Calculated properties

At the DFT-PBEsol level, ordered BaSi1.5Ge0.5 in Imm2, no. 44 shows a mean distance from Si to its 3 nearest neighbours of 2.509 Å.